Simulation summary

formula  system  theory  remark  conduction band minimum below the vacuum level [eV]
Al$_6$Te$_2$SSe$_3$  point defect Sb$_{\mathrm{Se}}$ (site 2 of 2) in a sheet, 1/9 substitution  PBE+D3  doubtful  4.57